Compound  Symmetry  System  Functional  Remark  Result
amorphous In-Ga-Zn-O (In:Ga:Zn = 10:1:1)  -  O atom (bonded to 2 In and 1 Ga; 3.18 Å from the defect) at an O vacancy (charge +2; the missing O was bonded to 3 In; nearest metals In at 2.3 Å, In at 2.5 Å, In at 3.0 Å, In at 3.2 Å and In at 3.5 Å)  r2SCAN meta-GGA  such values missed their lab check; a learned potential made the glass  quadrupole coupling C_Q of ¹⁷O 5.20 MHz; field-gradient asymmetry η 0.53
p(2×2)-reconstructed clean Si(100) with buckled dimers  -  one impact of a neutral 75 eV Ar atom, launched straight down at a 0 K slab, toward a spot 0.1 Å from the highest Si atom, on a line 0.10 Å from a top Si and 1.82 Å from another Si 1.4 Å below the top, depths counted down from the highest host atom, negative values lying above it  r2SCAN molecular dynamics  one trajectory, not a mean  kinetic energy of the slab (at 25.6 fs) 67.61 eV; kinetic energy of the slab (at 48.5 fs) 58.52 eV; kinetic energy of the slab (at 123 fs) 9.91 eV; kinetic energy of the slab (at 207 fs) 8.92 eV; kinetic energy of the slab (at 276 fs) 9.72 eV; kinetic energy of the slab (at 333 fs) 7.11 eV
YAG (Y3Al5O12)  -  Zr_Al, substitutional site 16a, coordination number 6 with O ligands, mean bond length at the site 1.92 Å  DD-RSH-CAM  a lower state may be missing; a charge may not be stable; this method missed its lab check on levels  emission width at 300 K (hole capture at charge 0) 0.75 eV
cubic Mo  Im-3m, cubic  substitutional-interstitial Al-N pair (Al on the Mo site), 108-site supercell, pair separation 2.37 Å, 2 common host neighbors, N coordinated by 5 Mo  PBEsol on rescaled r2SCAN geometries  not checked against measurements; the interaction reaches far, so further shells and periodic images may matter  binding energy (positive if they attract) -0.100 eV
orthorhombic palladium silicide Pd9Si2  Pnma, orthorhombic  -  RPBE//rev-vdW-DF2  counts from a falsely ferromagnetic state of an element  formation energy -0.44 eV/atom
Br/Ge(100), coverage 12.5 Br nm⁻², adsorbed on the clean p(2×2) buckled-dimer reconstruction  -  1.28 nm^2 surface supercell  HSE06//r2SCAN+rVV10  a rebuilt layer, which a real surface needn't reach; r2SCAN+rVV10 missed its lab check on level shifts  shift of the vacuum level from the unmodified surface (against the potential deep in the slab) 1.40 eV
La2O3 in the amorphous state  -  reaction La-O + HF → La-F + H-O of one molecule with one La-O bond, at one 2.39 Å bond picked as typical, with the attacked La bonded to 6 O, and the leaving O to 4 La at angles of 91°, 99° and 159° to the bond, in the product  r2SCAN+rVV10  a learned potential made the glass; other bonds change too; the molecule falls apart with no barrier; the attacked bond doesn't fully break  distance from the attacked La to the leaving O 2.54 Å; distance from the attacked La to the molecule's F 3.06 Å; distance from the molecule's F to the transferred H 1.74 Å; distance from the leaving O to the transferred H 0.98 Å
a shorted capacitor of wurtzite Al0.67Sc0.33N (0001) between Ti-ended TiN(111) electrodes  -  8 cation planes thick, ordered alloy with zigzag chains of the rarer cation, at -2% biaxial strain, rock-salt TiN strained to fit the film, abrupt single-domain model  RPBE on r2SCAN+rVV10 geometries  the same calculation in r2SCAN+rVV10 missed its lab check; the electrode is strained by up to 7.5%; includes any change in the interface's bonding  change in the electron barrier on polarization switching (pointing away from the electrode minus toward it) -1.12 eV
the gas-phase dissociative ionization e⁻ + SeMe(SH) → SeMe + SH⁺ + 2 e⁻  -  -  B2GP-PLYP-D3(BJ)//ωB97X-D3(BJ)  not checked against measurements  thermochemical threshold energy at 0 K 12.62 eV
gas-phase oxidative addition Rh(hfac)(CO)2 + H2 → RhH2(hfac)(CO)2  -  hfac: hexafluoroacetylacetonate  ωB97M-V//ωB97X-D3(BJ)  this method missed its lab check on transition metals' reaction enthalpies  reaction enthalpy at 298 K 37.0 kJ/mol; Gibbs energy of reaction at 100 °C and 1 bar 75.4 kJ/mol; Gibbs energy of reaction at 200 °C and 1 bar 86.3 kJ/mol; Gibbs energy of reaction at 300 °C and 1 bar 97.3 kJ/mol; Gibbs energy of reaction at 400 °C and 1 bar 108.5 kJ/mol
HfF4 (amorphous)  -  reaction Hf(py)* + 4 F* → Hf vacancy + HfF4(py)(g) (py = pyridine) at a top Hf atom (originally bonded to 6 F), 1.39 nm^2 surface supercell  ωB97M-V//r2SCAN+rVV10  not checked against measurements; one site of one small amorphous model  desorption energy of the etch product 3.71 eV
MoOCl4 on clean TiN(100)  -  undissociated, 0.86 molecules/nm²  vdW-DF2  the same calculation in r2SCAN+rVV10 missed its lab check; partly dissociated, with a bond stretched by over 18%  adsorption energy (negative if bound) -4.86 eV
monoclinic HfO2(-111) fluorinated to 18.3 F atoms/nm²  -  surface Hf atom (bonded to 3 O and 5 F; 2.1 Å below the adsorbate-free surface's top heavy atom) beside intact adsorbed HfCl4, adsorption density 0.76 nm⁻²  r2SCAN ΔSCF on r2SCAN+rVV10 geometries  its lab check passed, but had no case like this; the surface is metastable, as it has a lower form; partly dissociated, with a bond stretched by over 18%; its calibration, in a metal, may not carry over; a bond of the surface opens; less sure for a transition metal in a compound  core-level Hf 4f7/2 binding energy (from the vacuum level of the adsorbate-free surface, calibrated to one measured line) 24.93 eV
gaseous ZnH(CH3)  -  -  ωB97X-D3(BJ)  -  dipole moment 0.52 D
In4AsP3  P-43m  interstitial B, an ordered alloy, with the pure elements as reservoirs  r2SCAN+rVV10 with HSE06 band edges  a lower state may be missing; not checked against measurements  formation energy with Fermi level in mid gap 3.18 eV; most stable charge with Fermi level in mid gap 1 e
Ga2O3 in the amorphous state  -  O atom (bonded to 4 Ga; to 3 Ga without the defect; 3.82 Å from the defect) at interstitial H (charge -1; as a hydroxyl; nearest metals Ga at 2.4 Å, Ga at 2.4 Å, Ga at 2.5 Å, Ga at 2.8 Å and Ga at 3.2 Å)  r2SCAN meta-GGA  not checked against measurements; a learned potential made the glass; metals trap two of the electrons, and in HSE06 such forms are almost never as stable as charge +1; includes a lasting rearrangement of the glass; without the cell's charged background, about 0.2 eV higher per unit of positive charge; with the core hole its sign may differ  initial-state O 1s binding-energy shift (relative to its element's mean in the defect-free film) 0.26 eV; initial-state O 1s binding-energy shift (relative to the same atom without the defect) -0.02 eV
antiparallel bilayer of WS2 on MoS2 sliding from AbA BaB to AbA CbC stacking  -  anion positions in capital letters, lowest plane first, strained to remove the lattice mismatch  r2SCAN+rVV10  not checked against measurements  sliding barrier (out of AbA BaB stacking) 21.38 meV per unit cell; sliding barrier per area (out of AbA BaB stacking) 2.453 meV/Å²; sliding barrier (out of AbA CbC stacking) 5.11 meV per unit cell; peak interlayer shear stress (out of AbA BaB stacking) 553 MPa
reaction Al(C2H5)(Cp)* → Al(Cp)* + C2H5* on Al/Rh-terminated RhAl(110)  -  -  RPBE//rev-vdW-DF2  this method puts whole depositions too far uphill  reaction energy (each species adsorbed separately) -0.26 eV
gaseous tetramethoxozirconium (Zr(OMe)4)  -  C atom (bonded to 3 H and O; one of 4 alike), single molecule in vacuum  RPBE ΔSCF on r2SCAN+rVV10 geometries  its lab check passed, but lacked some of these elements  core-level C 1s binding energy (from the vacuum level, calibrated to one measured line) 291.80 eV; core-level C 1s binding-energy shift (relative to C bonded to 4 H in gaseous CH4) 0.96 eV
conversion of Co(CH3NC(CH2)NCH3) to Co plus CH3NC(CH2)NCH3 (all adsorbed) on a CoSi2(111) slab terminated by Si atoms  -  -  r2SCAN+rVV10//rev-vdW-DF2  this method puts whole depositions too far uphill  reaction energy (each species adsorbed separately) -0.51 eV
gaseous Si(nPr)Cl3⁻  -  doublet, anion of: trichloro(propyl)silane  ωB97X-D3(BJ)  -  lowest Hirshfeld spin population on one Cl atom 0.05; highest Hirshfeld spin population on one Cl atom 0.17
elementary step cyclo[C(CHCH)CH(O)CHCHCHCH]* → cyclo[C(CHC)CH(O)CHCHCHCH]* + H* on the Ru(10-15) surface  -  -  RPBE//rev-vdW-DF2  -  activation barrier from the adsorbed reactant 0.04 eV
InGaZnO4 in the amorphous state  -  O atom (bonded to 2 In, 1 Ga and 1 Zn at 2.05 to 2.19 Å), pristine, quenched model 3  r2SCAN with semicore states  such values missed their lab check; a learned potential made the glass  quadrupole coupling C_Q of ¹⁷O -1.43 MHz
*WOI → *WI + *O on t-WSi2(112) (tetragonal phase, Si-terminated)  -  -  rev-vdW-DF2  the saddle has no imaginary mode on a rigid slab; the barrier may be too low, as DFT didn't follow the whole path  W-O distance in the transition state (breaking bond) 3.28 Å; net Bader charge on the adsorbate in the transition state -1.43 e; zero-point correction to the forward barrier -0.02 eV